First-principles data

a-InGaZnO (In:Ga:Zn = 1:3:2), Ga atom (neighbours O at 1.80, 1.81, 1.85 and 1.91 Å; nearest metal Ga at 2.85 Å; 2.44 Å from the defect) at interstitial H (charge +1; as a hydroxyl; nearest metals Ga at 2.4 Å, Ga at 2.5 Å, Ga at 2.5 Å, Zn at 2.6 Å and In at 3.1 Å) / HSE06 ΔSCF on r2SCAN geometries (remark: not checked against measurements; a learned potential made the glass; without the cell's charged background, about 0.2 eV higher per unit of positive charge) / Ga 2p chemical shift in binding energy, referenced to the average of all Ga sites in the defect-free film 0.35 eV
pseudomorphic Al0.25Ga0.75N on GaN(0001), Ga atom (bonded to 3 N at 1.96 to 2.00 Å; 1.9 Å from the defect's centre; 3.5 Å into the Al0.25Ga0.75N from the interface at the N face (000-1) of GaN) at an N vacancy (charge 0; spin moment 1 μB; 4.1 Å into the Al0.25Ga0.75N from the interface at the N face (000-1) of GaN) in a stack / PBEsol ΔSCF on HSE06 geometries (remark: atoms' shifts narrowly missed their lab check; one small model of the interface; the alloy is an ordered stand-in; the mean of any spin-split line) / Ga 2p CLS vs. the same atom with the defect absent -0.29 eV
zinc-blende gallium monophosphide, N–Cd defect pair (N_P–Cd_Ga), charge -1, atom: Ga with 1 N at 1.99 Å and 3 P at 2.39 to 2.42 Å, 2.0 Å from the defect / HSE06 ΔSCF on r2SCAN geometries (remark: such values missed their lab check, which had only other elements; one k-point can split like atoms by about 0.3 eV) / ΔE_B(Ga 2p) relative to the perfect crystal -0.14 eV
amorphous HfO2 on amorphous InGaZn4O7, Ga atom (bonded to 4 O at 1.83 to 1.88 Å; 3.4 Å from the defect's centre; 4.5 Å into the amorphous InGaZn4O7 from the interface) at N on O's site with added H (charge +6; 4.0 Å into the amorphous InGaZn4O7 from the interface) in a stack / PBEsol ΔSCF on HSE06 geometries (remark: atoms' shifts narrowly missed their lab check; one small model of the interface; includes a wider rearrangement of the stack; an unsure alignment; atoms move off their sites) / Ga 2p CLS vs. the same atom with the defect absent 0.54 eV / Ga 2p binding-energy shift excluding final-state screening, vs. the same atom with no defect 0.55 eV / final-state component of the Ga 2p CLS vs. the same atom in the defect-free cell -0.01 eV
amorphous GaZnO_x (Ga/Zn = 5/1), Ga atom (with a share of the trapped electrons; neighbours O at 1.87, 1.88 and 1.90 Å; nearest metal Ga at 2.46 Å; 1.63 Å from the defect) at an O vacancy (charge 0; the missing O was bonded to 3 Ga; nearest metals Ga at 1.5 Å, Ga at 1.6 Å, Ga at 2.1 Å, Ga at 3.6 Å and Ga at 3.7 Å) / LAK ΔSCF on r2SCAN geometries (remark: not checked against measurements; a learned potential made the glass) / Ga 2p chemical shift in binding energy, referenced to the average of all Ga sites in the defect-free film -0.37 eV
InGaZnO4 quenched into the amorphous state at 270 K ps⁻¹, Ga atom (neighbours O at 1.87, 1.87 and 1.87 Å; H at 1.53 Å; nearest metal Zn at 3.02 Å; 1.53 Å from the defect) at an O vacancy with one H 4.6 Å away (charge +1; as H on metal; the missing O was bonded to 1 In and 3 Zn; the metals nearest to the vacant site are Zn at 1.9 Å, Zn at 2.3 Å, In at 2.6 Å, Zn at 2.9 Å and Ga at 3.2 Å) / LAK ΔSCF on r2SCAN geometries (remark: not checked against measurements; a learned potential made the glass; includes a lasting rearrangement of the glass; without the cell's charged background, about 0.2 eV higher per unit of positive charge) / Ga 2p chemical shift in binding energy, referenced to the average of all Ga sites in the defect-free film -0.79 eV
amorphous In-Ga-Zn oxide (In:Ga:Zn = 1:4:1), Ga atom (with a share of the trapped electrons; neighbours O at 1.96, 2.04, 2.07 and 2.17 Å; nearest metal Ga at 2.87 Å; 1.81 Å from the defect) at an O vacancy holding one H (charge -1; as H on metal; the missing O was bonded to 1 In and 2 Ga; nearest metals In at 1.8 Å, Ga at 1.8 Å, Ga at 2.4 Å, Ga at 3.2 Å and Ga at 3.3 Å) / LAK ΔSCF on r2SCAN geometries (remark: not checked against measurements; a learned potential made the glass; metals trap two of the electrons, and in HSE06 such forms are almost never as stable as charge +1; without the cell's charged background, about 0.2 eV higher per unit of positive charge) / Ga 2p chemical shift in binding energy, referenced to the average of all Ga sites in the defect-free film -0.40 eV
a-InGaZnO (In:Ga:Zn = 2:3:1), Ga atom (neighbours O at 1.80, 1.89 and 1.92 Å; H at 1.59 and 2.01 Å; nearest metal Ga at 2.91 Å; 1.59 Å from the defect) at an O vacancy holding two H (charge 0; as two H on metals; the missing O was bonded to 2 In and 1 Ga; nearest metals Ga at 1.8 Å, In at 2.1 Å, In at 2.5 Å, Ga at 3.0 Å and Zn at 3.0 Å) / LAK ΔSCF on r2SCAN geometries (remark: not checked against measurements; a learned potential made the glass) / Ga 2p chemical shift in binding energy, referenced to the average of all Ga sites in the defect-free film 0.05 eV
SiO2 on polar-face GaN, Ga atom (bonded to 3 N at 1.93 to 1.99 Å and 1 O at 1.96 Å; bonded to the added O; 0.8 Å into the GaN from the interface at the Ga face (0001) of GaN) at a Ga dangling bond (backed by three N) with added O (charge -1; 0.2 Å into the GaN from the interface at the Ga face (0001) of GaN) in a stack / r2SCAN ΔSCF on HSE06 geometries (remark: atoms' shifts narrowly missed their lab check; one small model of the interface) / shift in the gallium 2p core-electron binding energy from its mean inside the pristine GaN -0.35 eV
amorphous InGaO_x (In/Ga = 1/2), Ga atom (neighbours O at 1.85, 1.87 and 1.88 Å; H at 1.60 Å; nearest metal Ga at 3.06 Å; 1.6 Å from the defect) at an O vacancy holding one H (charge +1; as H on metal; the missing O was bonded to 1 In and 2 Ga; nearest metals Ga at 1.8 Å, Ga at 1.9 Å, In at 2.1 Å, Ga at 3.0 Å and Ga at 3.3 Å) / r2SCAN ΔSCF (remark: not checked against measurements; a learned potential made the glass; without the cell's charged background, about 0.2 eV higher per unit of positive charge) / Ga 2p chemical shift in binding energy, referenced to the average of all Ga sites in the defect-free film 0.31 eV
amorphous Ga2O3, Ga atom (with a share of the trapped electrons; neighbours O at 1.81, 1.85 and 2.02 Å; nearest metal Ga at 2.40 Å; 1.7 Å from the defect) at an O vacancy with one H 2.3 Å away (charge -1; as H on metal; the missing O was bonded to 3 Ga; the metals nearest to the vacant site are Ga at 1.0 Å, Ga at 1.7 Å, Ga at 3.0 Å, Ga at 3.5 Å and Ga at 3.6 Å) / HSE06 ΔSCF on r2SCAN geometries (remark: not checked against measurements; a learned potential made the glass; metals trap two of the electrons; includes a lasting rearrangement of the glass; without the cell's charged background, about 0.2 eV higher per unit of positive charge) / Ga 2p chemical shift in binding energy, referenced to the average of all Ga sites in the defect-free film -0.67 eV
amorphous InGaO_x (In/Ga = 2/1), random atom, defects: none / HSE06 ΔSCF on r2SCAN geometries (remark: not checked against measurements; a learned potential made the glass) / Ga 2p XPS binding-energy shift from the element's mean in the defect-free film (16-site average) 0.01 eV / shift in Ga 2p core-electron binding energy (ΔCEBE) from the Ga average of the film without defects, minimum of 16 sites -0.69 eV / maximum ΔE_B(Ga 2p) over 16 sites, referenced to the mean for Ga in the defect-free film 0.47 eV / intersite spread in the chemical shift of the Ga 2p photoelectron binding energy (1σ, 16 sites) 0.29 eV / Ga 2p core-level shift (CLS) averaged over the 7 sites with 4 O as bonded neighbours and referenced to the mean Ga binding energy in the defect-free film 0.08 eV / Ga 2p core-level shift (CLS) averaged over the 8 sites with 5 O as bonded neighbours and referenced to the mean Ga binding energy in the defect-free film 0.04 eV
amorphous In-Ga oxide (In:Ga = 1:1), Ga atom (with a share of the trapped electrons; neighbours O at 1.90, 1.90 and 1.97 Å; nearest metal In at 2.71 Å; 1.44 Å from the defect) at an O vacancy with one H 2.1 Å away (charge -1; as H on metal; the missing O was bonded to 1 In and 2 Ga; the metals nearest to the vacant site are Ga at 1.4 Å, In at 1.7 Å, Ga at 2.5 Å, Ga at 3.4 Å and Ga at 3.4 Å) / LAK ΔSCF on r2SCAN geometries (remark: not checked against measurements; a learned potential made the glass; the structure isn't a minimum in HSE06; metals trap two of the electrons, and in HSE06 such forms are almost never as stable as charge +1; without the cell's charged background, about 0.2 eV higher per unit of positive charge) / Ga 2p chemical shift in binding energy, referenced to the average of all Ga sites in the defect-free film -0.49 eV
amorphous InGaO_x (In/Ga = 1/5), Ga atom (with a share of the trapped electrons; neighbours O at 1.89, 2.05 and 2.08 Å; H at 2.08 Å; nearest metal Ga at 2.77 Å; 1.44 Å from the defect) at an O vacancy holding one H (charge -1; as H on metal; the missing O was bonded to 4 Ga; nearest metals Ga at 1.4 Å, Ga at 1.8 Å, Ga at 2.3 Å, Ga at 2.5 Å and Ga at 3.3 Å) / r2SCAN ΔSCF (remark: not checked against measurements; a learned potential made the glass; it may ionize in a larger cell; metals trap two of the electrons, and in HSE06 such forms are almost never as stable as charge +1; without the cell's charged background, about 0.2 eV higher per unit of positive charge) / Ga 2p chemical shift in binding energy, referenced to the average of all Ga sites in the defect-free film -0.79 eV
a-InGaZnO (In:Ga:Zn = 4:1:1), Ga atom (neighbours O at 1.79, 1.86, 1.87 and 1.89 Å; nearest metal Ga at 2.91 Å), sample 6, generated by quenching, no defect introduced / HSE06 ΔSCF on r2SCAN geometries (remark: not checked against measurements; a learned potential made the glass) / Ga 2p chemical shift in binding energy, referenced to the average of all Ga sites in the defect-free film 0.17 eV
zinc-blende gallium monoarsenide in F-43m, #216, Li–Si defect pair (Li_i–Si_As), charge 0, atom: Ga with 1 Si at 2.42 Å, 3 As at 2.46 to 2.52 Å and 1 Li at 2.80 Å, 2.4 Å from the defect / HSE06 ΔSCF on r2SCAN geometries (remark: such values missed their lab check, which had only other elements; one k-point can split like atoms by about 0.3 eV) / ΔE_B(Ga 2p) relative to the perfect crystal -0.26 eV
Al2O3 layer on the (0001) surface of GaN, Ga atom (bonded to 4 N at 1.90 to 1.96 Å; 4.0 Å from the defect's centre; 3.5 Å into the GaN from the interface at the Ga face (0001) of GaN) at interstitial H (charge -1; 0.1 Å into the amorphous Al2O3 from the interface at the Ga face (0001) of GaN) in a stack / PBEsol ΔSCF on HSE06 geometries (remark: atoms' shifts narrowly missed their lab check; one small model of the interface; the glass has partly ordered) / shift in the gallium 2p core-electron binding energy from its mean inside the pristine GaN -0.50 eV / initial-state contribution to the Ga 2p core-level shift relative to the mean line position inside defect-free GaN -0.50 eV / screening contribution to the Ga 2p core-level shift, referenced to the average inside the GaN without the defect 0.00 eV
a-InGaZnO (In:Ga:Zn = 2:1:1), Ga atom (neighbours O at 1.91, 1.93, 1.95 and 2.05 Å; H at 1.59 Å; nearest metal Ga at 3.00 Å; 1.59 Å from the defect) at an O vacancy holding one H (charge -1; as H on metal; the missing O was bonded to 1 In, 1 Ga and 1 Zn; nearest metals Zn at 1.5 Å, Ga at 1.8 Å, In at 2.0 Å, Ga at 2.7 Å and Zn at 3.5 Å) / LAK ΔSCF on r2SCAN geometries (remark: not checked against measurements; a learned potential made the glass; the structure isn't a minimum in HSE06; it may ionize in a larger cell; metals trap two of the electrons, and in HSE06 such forms are almost never as stable as charge +1; without the cell's charged background, about 0.2 eV higher per unit of positive charge) / Ga 2p chemical shift in binding energy, referenced to the average of all Ga sites in the defect-free film -0.66 eV
a-InGaZnO (In:Ga:Zn = 3:2:1), Ga atom (with a share of the trapped electrons; neighbours O at 1.86, 1.87 and 1.89 Å; nearest metal In at 2.53 Å; 1.68 Å from the defect) at an O vacancy holding one H (charge -1; as H on metal; the missing O was bonded to 2 In and 1 Ga; nearest metals Ga at 1.7 Å, In at 1.8 Å, In at 2.2 Å, Ga at 3.1 Å and Ga at 3.4 Å) / HSE06 ΔSCF on r2SCAN geometries (remark: not checked against measurements; a learned potential made the glass; it may ionize in a larger cell; metals trap two of the electrons, and in HSE06 such forms are almost never as stable as charge +1; without the cell's charged background, about 0.2 eV higher per unit of positive charge) / Ga 2p chemical shift in binding energy, referenced to the average of all Ga sites in the defect-free film -0.76 eV
amorphous Ga-Zn oxide (Ga:Zn = 2:1), Ga atom (with a share of the trapped electrons; neighbours O at 1.89, 1.91 and 1.92 Å; nearest metal Ga at 2.55 Å; 1.58 Å from the defect) at an O vacancy holding one H (charge -1; as H on metal; the missing O was bonded to 3 Ga; nearest metals Ga at 1.6 Å, Ga at 1.7 Å, Ga at 2.2 Å, Zn at 3.3 Å and Ga at 3.5 Å) / r2SCAN ΔSCF (remark: not checked against measurements; a learned potential made the glass; metals trap two of the electrons; without the cell's charged background, about 0.2 eV higher per unit of positive charge) / Ga 2p chemical shift in binding energy, referenced to the average of all Ga sites in the defect-free film -0.43 eV
Al2O3 on Al0.25Ga0.75N(0001), Ga atom (bonded to 1 O at 1.85 Å and 2 N at 1.89 Å; 2.3 Å from the defect's centre; 0.8 Å into the Al0.25Ga0.75N from the interface at the Ga face (0001) of Al0.25Ga0.75N) at an N vacancy with added F (charge +2; 1.4 Å into the Al0.25Ga0.75N from the interface at the Ga face (0001) of Al0.25Ga0.75N) in a stack / HSE06 ΔSCF (remark: atoms' shifts narrowly missed their lab check; one small model of the interface; the glass has partly ordered) / Ga 2p CLS vs. the same atom with the defect absent 1.74 eV
a-InGaZnO (In:Ga:Zn = 1:2:1), Ga atom (with a share of the trapped electrons; neighbours O at 1.87, 1.90 and 1.98 Å; nearest metal In at 2.66 Å; 1.6 Å from the defect) at an O vacancy (charge 0; the missing O was bonded to 1 In and 2 Ga; nearest metals Ga at 1.6 Å, In at 1.9 Å, Ga at 2.4 Å, Zn at 2.8 Å and In at 3.6 Å) / LAK ΔSCF on r2SCAN geometries (remark: not checked against measurements; a learned potential made the glass) / Ga 2p chemical shift in binding energy, referenced to the average of all Ga sites in the defect-free film -0.44 eV